Formula & Symmetry & Theory & Volume per atom [Å³ per atom] \\
\hline
LiLa2TaO6 & P2_1/c & GGA-PBEsol & 12.7 \\